First-principles data

InAlCuO4 (R3m) by SevenNet-l3i5 (machine-learned potential) (remark: without LO-TO splitting) -> highest optical phonon frequency at Γ 641 cm⁻¹